[HSE06-D3(BJ)//r²SCAN+rVV10] otherwise adsorbate-free Si(001)-(2×1), reaction BH* → B* + H* (decomposition of an adsorbed fragment; the group's H moves to a surface Si atom that is bonded to its site) bridging neighbouring atoms of two dimers in one row (Si and Si), A = 2.36 nm² per surface cell (remark: r2SCAN+rVV10 missed its lab check on barriers; a higher saddle may lie on the way; a spin crossing wasn't calculated; a state with two lone dangling bonds may have a lower, spin-polarized form; its electronic state is in doubt; the surface rearranged as it relaxed): E_a = 2.21 eV, barrier for the reverse reaction = 1.60 eV
[r²SCAN+rVV10] amorphous SiO₂ with 4.1 OH/nm², functionalized by O-H* + MoOF₄ → O-MoOF₃* + HF, reaction MoOF3* + H2 → MoHOF2* + HF, A = 1.45 nm² per cell (remark: not checked against measurements; one patch of a glass that a learned potential made; the slab has a lower form): transition-state energy relative to the adsorbed state = 1.71 eV, apparent activation energy relative to the separated reactants = 1.61 eV, final-state energy with products adsorbed, relative to reactants at infinite separation = 1.19 eV, energy of the separated products relative to the separated reactants = 1.40 eV, ΔE_des (gaseous product) = 0.21 eV